DFT results

[DD-RSH-CAM with spin-orbit coupling] CsYSiS₄ in #19: calculated band gap = 4.86 eV; vs measured: CsYSiS4 (orthorhombic): band gap = 3.8 eV
[r2SCAN+D4] Cd(OH)₂ in #33: net magnetic moment = 0.00 μB/atom
[r2SCAN] wurtzite GaN: density = 6.11 g/cm³, energy above competing phases = -645 meV/atom, cohesive energy = 4.47 eV/atom; vs measured: density = 6.15 g/cm³ (wurtzite, 300 K), cohesive energy = 4.48 eV per atom (wurtzite)
[r2SCAN+rVV10] KNbO₂S in #99: volume = 18.1 Å³/atom
[PBE] Lu3InO in Pm-3m: net magnetic moment = 0.00 μB/atom
[r2SCAN] Lu₃Pt₅Be₂Al₄ in #71: formation energy = -1.08 eV/atom
[r2SCAN] Sr₃PtPb in #62: volume = 36.8 Å³/atom
[r2SCAN+rVV10] Rb2ScInCl6 in Fm-3m: calculated least direct gap = 2.44 eV
[r2SCAN+U] NiFe₂O₄ in #160: density = 5.25 g/cm³; vs measured: NiFe2O4 (Fd-3m): density = 5.38 g/cm³ (theoretical (fully dense) density)
[HSEsol] Cu₂CdHfTe₄ in #111: calculated band gap = 1.81 eV
[a test of r2SCAN+U's magnetic order (no splitting calculated)] Rb2NaCoF6 in Fm-3m: mean altermagnetic splitting in HSE06 = 0.000 eV
[r2SCAN+rVV10] GeP in #216: formation energy = 0.33 eV/atom; vs measured: GeP (C2/m): formation enthalpy = -21 kJ/mol (298.15 K)